Computed values

- monoclinic ordered CoGe₀.₄Si₀.₆ in C2/m, monoclinic: PET-OMat-S (machine-learned potential) (remark: without LO-TO splitting) highest-frequency Γ mode without LO–TO splitting 353 1/cm
- trigonal titanium tantalum tungsten nitride (Ti₂TaWN₄) in P3m1, trigonal, point defect B_N (next to 3 Ti and 3 W), 1 in 16: GGA-PBEsol mean density of states in a window of roughly ±0.4 eV centred on E_F 0.436 states/eV per atom
- (1 1 0) cubic Zr-V-Mn-Os compound ZrVMnOs surface in F4̄3m, cubic, 6.6 Å film: GGA-PBE (remark: doubtful) γ_surf 2.47 J m-2
- rhombohedral B₄N₃P in R3̄m, rhombohedral: PBE+D3 (remark: doubtful) harmonic average of the effective mass of holes over crystal directions 1.039 m_e